First-principles data

We ran r²SCAN on Zn on N's site in MoN in Pnma (remark: not checked against measurements; the perfect host can distort, which makes this less sure) and found that its solution energy of Zn relative to bulk Zn and N2 is 5.68 eV.
We ran PBEsol on HSE06 geometries on a complex of a niobium substitutional on hafnium and a magnesium substitutional on hafnium in m-hafnium oxide (charge 0, spin 1/2, about C1 symmetry, nucleus: Nb with 7 O at 1.84 to 2.31 Å, part of the defect, 4.24 Å from the atom with the most spin) (remark: not checked against measurements; this charge is never the stable one) and found that its nuclear quadrupole coupling constant for niobium-93 is -49.9 MHz.
When the deprotonation of [TiCl(H2O)5]²⁺ in water to give [TiCl(OH)(H2O)4]⁺ and H⁺ is calculated with ωB97M-V/SMD//B3LYP-D4 with no outer waters and a literature proton hydration energy (remark: this method missed its lab check; the method's mean absolute error on like measurements is 4.1 log units), the ionisation constant pKa at 25 °C is -4.1 and the standard molar Gibbs energy of reaction at 25 °C is -23.6 kJ/mol.
When a C atom (bonded to O and 2 C, and to N of the surface; one of 2 alike) of intact adsorbed hexafluoroacetylacetone (enol) on beta-Si3N4 (0001) (clean surface) (adsorbate coverage of 0.67 per nm²) is calculated with PBEsol ΔSCF on r2SCAN+rVV10 geometries (remark: its lab check passed, but had no case like this; the surface is metastable, as it has a lower form; at best metastable, as a reacted form is lower), the C 1s binding energy (referenced to the vacuum level of the adsorbate-free surface, calibrated to one measured line) is 294.02 eV.
We ran LAK on r2SCAN geometries on an O atom (neighbours In at 2.09 Å (which has 4 O), In at 2.11 Å (6 O), In at 2.14 Å (5 O); 2.74 Å from the defect) at interstitial H (charge -1; as H on metal; nearest metals In at 1.7 Å, In at 2.0 Å, In at 3.1 Å, In at 3.5 Å and Ga at 3.7 Å) in amorphous 10:1:1 indium-gallium-zinc oxide (remark: such values missed their lab check; a learned potential made the glass; usually not the lowest form at this charge) and found that its ¹⁷O quadrupole coupling constant (C_Q) is 3.39 MHz and its electric field gradient asymmetry parameter is 0.50.
We ran optB88-vdW//rev-vdW-DF2 on the dissociation of adsorbed SiHI2 into adsorbed SiHI and I on the Si/Ti-terminated Ti5Si3(0001) surface (remark: not checked against measurements; the program warned about an electronic state) and found that its energy change of the surface reaction, each species adsorbed on its own is -1.29 eV.
When a Ga atom (with a share of the trapped electrons; neighbours O at 1.91, 1.93 and 1.95 Å; nearest metal Ga at 2.45 Å; 1.14 Å from the defect) at an O vacancy with one H 2.5 Å away (charge -1; as H on metal; the missing O was bonded to 3 Ga; the metals nearest to the vacant site are Ga at 1.1 Å, Ga at 1.6 Å, Ga at 2.5 Å, Ga at 3.1 Å and Ga at 3.4 Å) in am-Ga2O3 is calculated with r2SCAN ΔSCF (remark: not checked against measurements; a learned potential made the glass; metals trap two of the electrons; without the cell's charged background, about 0.2 eV higher per unit of positive charge), the XPS chemical shift ΔEb of the Ga 2p level relative to its mean in the defect-free film is -0.08 eV.
When a bilayer of α-In2Se3-type In2S3 (fourfold side down) on α-In2Se3-type In2S3 (fourfold side up) in AcBbA BcCaB stacking (under a vertical pressure of 8 GPa, sites lettered from the bottom, anions in capitals) is calculated with HSE06 on r2SCAN+rVV10 geometries (remark: not checked against measurements; a layer's own planes slip at some shifts, so it may keep its form only by symmetry), the vacuum-aligned VBM (top-side vacuum, at fractional distance 0.33 from Γ to M) is -7.768 eV, the fraction of the VBM state localized on layer 1 from the bottom is 100 %, the fraction of the VBM state localized on layer 2 from the bottom is 0.00 %, the Γ-valley conduction band edge Ec relative to the vacuum level on the upper side is -5.884 eV, the layer-resolved CBM weight (layer 1, numbered bottom to top) is 42 % and the layer-resolved CBM weight (layer 2, numbered bottom to top) is 58 %.
We ran optB88-vdW//rev-vdW-DF2 on HCl* decomposition into Cl* + H* on aluminum/rhodium-terminated RhAl(110) with 7.9 phosphorus atoms per nm² already adsorbed (supercell area of 1.01 nm²) (remark: the same calculation in rev-vdW-DF2 missed its lab check on clean surfaces' barriers; the layer has a lower arrangement that the search missed; the surface itself rearranges; the search may have missed a lower arrangement of the layer) and found that its transition-state energy relative to the adsorbed reactant is 0.02 eV and its transition-state energy relative to the gas-phase reactant is -0.41 eV.
When Ge-doped AlAs (F-43m, 6.8×10²⁰ cm⁻³, 3.12% of Al sites substituted) (non-SOC calculation, ordered array of neutral impurities, host at its undoped r2SCAN lattice constants) is calculated with HSE06 on r2SCAN geometries (remark: not checked against measurements), the mean energy of the minority-spin Ge s level in the conduction band (above the valence band edge) is 2.25 eV, the bottom of the minority-spin Ge s level in the conduction band (above the valence band edge) is 2.25 eV, the top of the minority-spin Ge s level in the conduction band (above the valence band edge) is 2.25 eV, the filling of the minority-spin Ge s level in the conduction band is 0.0 % and the share on Ge of the minority-spin Ge s level in the conduction band is 28 %.
When an O atom (bonded to 3 Zr at 2.06 to 2.16 Å; 2.2 Å from the defect's centre; 5.6 Å into the amorphous Hf0.5Zr0.5O2 from the interface) at interstitial H (charge +1; 4.6 Å into the amorphous Hf0.5Zr0.5O2 from the interface) in a stack of amorphous Hf0.5Zr0.5O2 on an amorphous SiO2 substrate is calculated with HSE (remark: one small model of the interface), the ground-state O partial charge from intrinsic atomic orbitals is -0.80 e.
We ran r2SCAN+rVV10//rev-vdW-DF2 on the reaction CH3CH2I* → C2H5* + I* on Rh(111) precovered with 1.3 hfac per nm² (1.57 nm² cell, hfac: hexafluoroacetylacetonate) (remark: the same calculation in rev-vdW-DF2 missed its lab check on clean surfaces' barriers; the slab's lower magnetic state isn't used; the clean surface's cell may differ in width; further bonds break past the saddle) and found that its transition-state destabilization relative to the clean surface, both energies referenced to the gas (positive = less stable) is -0.31 eV.
We ran rev-vdW-DF2 on Zr_S defect in a free-standing 2H-MoS2 monolayer (remark: such values missed their lab check) and found that its transition level ε(0/1+) measured from the VBM is 0.09 eV, its transition level ε(0/1+) measured down from the CBM is 1.64 eV, its (+1/0) charge transition level relative to the vacuum level is -6.07 eV, its transition level ε(1-/0) measured from the VBM is 2.10 eV, its transition level ε(1-/0) measured down from the CBM is -0.37 eV and its (0/-1) charge transition level relative to the vacuum level is -4.06 eV.
When gaseous Ta(O)H(OiPr)2 (name: hydridodiisopropoxooxotantalum) is calculated with binary-encounter-Bethe (BEB) theory on Hartree-Fock orbitals with an ωB97M-V threshold (remark: not checked against measurements), the total electron impact ionisation cross-section at 12 eV is 0.137 Å² and the total electron impact ionisation cross-section at 15 eV is 1.51 Å².
We ran r2SCAN+rVV10 on an O atom (in CO; bonded to C) of reacted COS (split into CO (on Co) and S (on Co)) on pristine Co(0001) (adsorbate coverage of 1.19 per nm²) (remark: other products may be lower) and found that its bonded O–C distance is 1.18 angstrom and its height z (z = 0 at the top heavy atom of the adsorbate-free surface) is 2.6 angstrom.
When an O atom (neighbours Ga at 1.88 Å (which has 4 O), In at 2.08 Å (5 O), Zn at 2.16 Å (4 O), In at 2.28 Å (6 O); 2.06 Å from the defect) at an O vacancy (charge +2; the missing O was bonded to 1 In, 1 Ga and 1 Zn; nearest metals Zn at 1.8 Å, Ga at 2.0 Å, In at 2.6 Å, In at 3.3 Å and In at 3.4 Å) in amorphous 3:1:2 indium-gallium-zinc oxide (broadening of 1 eV, energy axis shifted so the ZnO peak matches experiment) is calculated with LAK with a full core hole on r2SCAN geometries (remark: such values missed their lab check; a learned potential made the glass; the structure isn't a minimum in HSE06), the O K-edge absorption onset at a cross section of 0.25 Mb is 531.91 eV, the center of gravity of the O K-edge absorption from 528 to 548 eV is 538.51 eV, the X-ray absorption peak energy Ep (O K edge, 1st of 3 peaks) is 533.7 eV, the O K-edge XAS peak position (peak 2 of 3) is 537.1 eV and the energy position of peak 3 of 3 in the O K-edge absorption spectrum is 539.5 eV.